DFT results

C<sub>5</sub>Hf<sub>4</sub>MoNNb (space group P1, no. 1) by DFT (r2SCAN) → D(E) averaged from about 0.4 eV below to about 0.4 eV above E<sub>F</sub> 0.373 states/eV per atom, energy relative to the composition-weighted average of Hf<sub>4</sub>NbMoN<sub>6</sub> and Hf<sub>4</sub>NbMoC<sub>6</sub> in their Amm2 forms -3.676 meV/atom
In2S3 (space group R-3c), (11-20) surface, 9.9 Å film by hybrid DFT (HSE06) → surface energy per unit area 0.48 J m-2
Au<sub>2</sub>BrI, two-dimensional crystal by DFT (LDA) (remark: doubtful) → ionisation energy 4.91 eV
Lu<sub>2</sub>O<sub>4</sub>Zn (space group C2/m, no. 12), neutral vacancy on the O sublattice (site 2 of 4), relative to the pure elements, supercell of 28 atoms by r²SCAN+D3(BJ) → defect formation energy 5.48 eV